Simulation summary

| formula | space group | case | method | remark | result |
|---|---|---|---|---|---|
| reaction between adsorbed SiH4 and one fluorine adatom yielding surface-bound SiH3 and HF on the Si-terminated (011) face of PtSi (axes chosen so that b < a < c) | - | - | harmonic transition-state theory on rev-vdW-DF2 | this method missed its lab check on barriers | log10 of the forward rate constant in s⁻¹ at 200 °C, per site at unit coverages -6.9; log10 of the forward rate constant in s⁻¹ at 300 °C, per site at unit coverages -3.6; log10 of the forward rate constant in s⁻¹ at 400 °C, per site at unit coverages -1.3; log10 of the backward rate constant in site⁻¹ s⁻¹ at 300 °C and unit coverages 4.2 |
| diamond (carbon) | - | In-vacancy complex (In_C–V_C), ground-state configuration along the migration path | HSE06 | the same calculation in r2SCAN missed its lab check | V_rel (q = +1, EF = VBM) 9.0 Å³; relaxation volume ΔV_rel of the +1 charge state, Fermi energy at the conduction band edge 9.9 Å³ |
| loss of one H atom from adsorbed CH3CHCH3 to the Ni/Si-terminated NiSi(111) surface, leaving CH3CCH3* and H* | - | - | harmonic transition-state theory on r2SCAN+rVV10//rev-vdW-DF2 | the same calculation in rev-vdW-DF2 missed its lab check on barriers; the barrier may be too low, as DFT didn't follow the whole path | log10(kf/s⁻¹) at 200 °C -1.4; log10(kf/s⁻¹) at 300 °C 1.1; log10(kf/s⁻¹) at 400 °C 2.9; log10 of the backward rate constant in site⁻¹ s⁻¹ at 300 °C and unit coverages 3.3 |
| interstitial B at the Σ5 (210)[001] symmetric tilt grain boundary in L12 Al3Sc | - | one solute atom per 1.12 nm² | r2SCAN | not checked against measurements | Rice-Wang change in cleavage work per impurity atom (negative when embrittling), impurity left in place on cleavage 0.16 eV; areal change in separation energy caused by the solute, with no solute rearrangement to other sites on the fracture surface 0.02 J/m2; ΔEFS, interstitial solute from bulk Al3Sc to the cleaved surface, solute not relocated after cleavage (negative if bound) -0.73 eV |
| bare (100) face of TiN | - | reaction Mo(PhEt)2 → C16H19Mo* + H* (by C-H scission, on the surface's metal atoms; Mo(PhEt)2 = bis(ethylbenzene)molybdenum) at a full inhibitor layer of aniline (bound by aniline → C6H6N* + ½ H2; 4.5 per nm²), less one molecule per cell,, A = 1.78 nm² per cell | r2SCAN+rVV10 | not checked against measurements; other bonds change too | activation barrier relative to the adsorbed state 1.74 eV |
| hafnium (Hf) | P6_3/mmc, #194 | substitutional Fe solute on the Hf site at the (0001) deformation fault (I2) | r2SCAN | this method missed its lab check | change in fault energy per 1% of sites, estimated for a dilute random solid solution -13.1 mJ/m² |
| (011)-oriented twin boundary within monoclinic ZrO2 | - | - | r2SCAN | may depend on the cell's size | radius of the largest sphere that contains no nucleus 2.17 angstrom |
| Si3N4 glass | - | one Ne atom, transition state at the bottleneck of one cell, ring of 5 Si and 5 N atoms, centered 1.28 Å from the nearest atom of the unperturbed glass, shortest Ne–Si distance 2.08 Å | r2SCAN+rVV10 | a learned potential made the glass; bonds of the glass change | Bader effective charge of neon -0.09 e; greatest distance moved by any atom of the glass 1.04 angstrom; deformation energy of the glass 1.95 eV; strain energy remaining after removal of the gas 0.18 eV |
| a free-standing (101) film of 7 cation layers cut from polar orthorhombic (Pca21) HfO2 | - | polar axis c, bare | one-shot HSE06 on r2SCAN+rVV10 orbitals and geometries | not checked against measurements; it may have no barrier to the lower form; only metastable; the k-mesh can miss a band edge | ionization energy at the positive polar face 5.21 eV; ionization energy of the negative polar surface 7.51 eV; EA (positive polar face) 1.62 eV; electron affinity E_vac − EC on the side with negative bound polarization charge 3.92 eV; calculated Eg (counting any surface states) 3.6 eV |
| gaseous FeCp(CO) | - | name: carbonyl(cyclopentadienyl)iron | ωB97X-D3(BJ) | - | Hirshfeld charge of the iron atom 0.19 e; net Hirshfeld charge on the C₅H₅ ligand -0.13 e; CO ligand charge (Hirshfeld) -0.06 e; Hirshfeld spin population on the Fe atom 2.91; Hirshfeld spin population of the cyclopentadienyl (Cp) group 0.14; unpaired spin population on the carbon monoxide ligand from Hirshfeld analysis -0.05 |
| electron-induced fragmentation of a free W(N2) molecule into a singly charged tungsten cation, neutral N2 and 2 outgoing electrons | - | - | B2GP-PLYP-D3(BJ)//ωB97X-D3(BJ) | not checked against measurements; a ground state's spin is unsure | 0 K thermochemical threshold energy 8.26 eV |
| clean Si(001)-(2×1) surface, εxx = εyy = −3.0% | - | reaction N (adatom) + Si (top layer) → N (top layer) + Si (adatom) (an adatom's exchange into the top layer), A = 2.22 nm² per surface cell | HSE06-D3(BJ)//r2SCAN+rVV10 | not checked against measurements | activation energy 1.05 eV; activation energy of the reverse reaction 0.93 eV |